| crystal | case | functional | remark | result |
|---|---|---|---|---|
| TiN(100) (clean surface) | MoO2Cl2 adsorbed on a full inhibitor layer of iodoethane (bound by EtI → C2H5* + I*; 1.7 per nm²), less one molecule per cell,, 1.78 nm² supercell, gas pressure 10 Pa | transition-state theory on optB88-vdW//r2SCAN+rVV10 | not checked against measurements; its electronic state is in doubt; the inhibitors move aside, over an unknown barrier; with estimated vibrations | log10 θ<sub>mol</sub>,eq (fractional, non-reactive) at 400 °C 0.0 |
| bare ruthenium(0001) | (1,3-cyclohexadiene)(methylcyclopentadienyl)iridium adsorbed, 1.01 nm² supercell | rev-vdW-DF2//r2SCAN+rVV10 | this method missed its lab check on desorption; crowded by its periodic images; the adsorbed molecule has a nearly broken bond | E<sub>ads</sub> of the molecule (negative = bound) -3.16 eV |
| amorphous MoO<sub>3</sub> with 4.1 × 10¹⁴ OH/cm² (model of Mo native oxide) | reaction C4H9S* + H2 → BuSH + H* at a full inhibitor layer of butanethiol (bound by BuSH + OH* → C4H9S* + H2O; 4.1 per nm²), 1.46 nm² supercell | HSE06-D3(BJ)//r2SCAN+rVV10 | r2SCAN+rVV10 missed its lab check on layers' densities and losses; a lower path may exist; one patch of a glass that a learned potential made | transition-state energy relative to the adsorbed state 1.43 eV; TS energy relative to separated reactants 1.36 eV |
| amorphous HfO2 with 6.7 OH per nm² | reaction O-H* + SiCl4 → O-SiCl3* + HCl, 1.19 nm² cell | ωB97M-V//r2SCAN+rVV10 | not checked against measurements; one patch of a glass that a learned potential made | reaction energy to the adsorbed products, relative to the separated reactants -1.22 eV; energy of the separated products relative to the separated reactants -0.93 eV; desorption energy of the gaseous by-product 0.29 eV |
| β-Si<sub>3</sub>N<sub>4</sub>(0001) slab with coverages of 6.0 nm⁻² for Si-H and 6.0 nm⁻² for NH | tricarbonyl(2,3-dimethylbutadiene)ruthenium adsorbed, 1.50 nm² supercell | transition-state theory on rev-vdW-DF2//r2SCAN+rVV10 | not checked against measurements | 150 °C rate constant for desorption as the intact molecule, as log10(k/s⁻¹) 12.9 |
| methyl-functionalized amorphous SiO<sub>2</sub> (model of SiOCH) with 2.8 Si-CH<sub>3</sub>/nm² and 1.4 OH/nm² | reaction O-[C3H9Si]* + Al(iBu)3 → O-Al(iBu)2* + [C3H9Si]iBu (Al(iBu)3 = triisobutylaluminium) at a full inhibitor layer of (dimethylamino)trimethylsilane (bound by SiMe3(NMe2) + H* → SiC3H9* + C2H7N; 0.7 per nm²), 1.45 nm² supercell, gas pressure 10 Pa | transition-state theory on ωB97M-V//r2SCAN+rVV10 | not checked against measurements; one patch of a glass that a learned potential made; the slab may have a lower form; with estimated vibrations | log10 of the site-normalized net reaction rate in s⁻¹ at 150 °C, with competing channels neglected -14.7; log10 of the site-normalized net reaction rate in s⁻¹ at 250 °C, with competing channels neglected -12.6; log10 of the site-normalized net reaction rate in s⁻¹ at 350 °C, with competing channels neglected -11.2 |
| θ-TaN(0001), with a full layer of NH in the places of the next N | reaction N-H* + Ru(EtCp)2 → N-Ru(EtCp)* + EtCpH (Ru(EtCp)2 = bis(ethylcyclopentadienyl)ruthenium), 0.89 nm² cell, gas at 10 Pa | transition-state theory on optB88-vdW//r2SCAN+rVV10 | not checked against measurements; its electronic state is in doubt | activation energy from the local Arrhenius slope for gaseous product desorption at 250 °C 0.78 eV; log10 of the desorption rate constant of the gaseous product in s⁻¹ at 250 °C 9.5 |
| bare tungsten(110) | tetrakis(ethylmethylamido)hafnium adsorbed on a full inhibitor layer of aniline (bound by aniline → C6H6N* + ½ H2; 2.7 per nm²), less one molecule per cell,, 1.48 nm² supercell, gas pressure 10 Pa | transition-state theory on optB88-vdW//r2SCAN+rVV10 | not checked against measurements; with estimated vibrations | log10 θ<sub>mol</sub>,eq (fractional, non-reactive) at 250 °C -4.0 |